Computed values

Task: estimate the DFT (LDA) result for orthorhombic Co$_2$PtPd (Pmmm, no. 47) (ferromagnetically ordered).
Answer: mean density of states in a window of roughly ±0.4 eV centred on E$_F$ 1.307 states/eV per atom, spin polarization near the Fermi level -63.67 % and largest single-site spin moment (m$_{max}$) 1.838 Bohr magnetons

Task: estimate the rev-vdW-DF2 result for VNbSe4 (P21/c) (spins ferromagnetic).
Answer: mean density of states in a window of roughly ±0.4 eV centred on E$_F$ 0.623 states/eV per atom, spin polarization near the Fermi level 23.20 % and largest single-site spin moment (m$_{max}$) 1.305 Bohr magnetons

Q: What does DFT (PBE) give for trigonal HfSi$_5$C$_5$Sn (P3m1, no. 156) (at 10 gigapascals) (remark: doubtful)?
A: The mean density of states in a window of roughly ±0.4 eV centred on E$_F$ is 0.192 states/eV per atom.

Task: estimate the PBE+D3(BJ) result for Nb3WS8 (Imm2) (remark: doubtful).
Answer: mean density of states in a window of roughly ±0.4 eV centred on E$_F$ 0.552 states/eV per atom